Calculated properties

* Li7TaO6 in R3, holes: r²SCAN + SOC Seebeck coefficient S at T = 300 K and doping concentration 1e+18 cm⁻³ 607 uV/K, Seebeck coefficient S at T = 300 K and doping concentration 1e+19 cm⁻³ 410 uV/K, Seebeck coefficient S at T = 300 K and doping concentration 1e+20 cm⁻³ 222 uV/K, Seebeck coefficient S at T = 300 K and doping concentration 1e+21 cm⁻³ 99 uV/K
* Zn(N3)2 in C2, conduction-band electrons: HSE06 + SOC maximum S²σ/τ at 300 K 11 ×10¹⁰ W/(m K² s), maximum S²σ/τ at 600 K 19 ×10¹⁰ W/(m K² s), maximum S²σ/τ at 900 K 21 ×10¹⁰ W/(m K² s)
* CaZr(SO4)3 in R3c: r2SCAN Raman shift of the strongest line 1246 1/cm, percent area of the most intense Raman band 15, Raman scattering efficiency S of the strongest mode 43 ×10⁻⁹ per cm per sr, Raman scattering efficiency dS/dΩ summed over all modes 280 ×10⁻⁹ per cm per sr, Tr(ε_∞)/3 2.48
* CsB3O5 in P212121, conduction-band electrons: r²SCAN + SOC maximum S²σ/τ at 300 K 3.1 ×10¹⁰ W/(m K² s), maximum S²σ/τ at 600 K 8.3 ×10¹⁰ W/(m K² s), maximum S²σ/τ at 900 K 15 ×10¹⁰ W/(m K² s)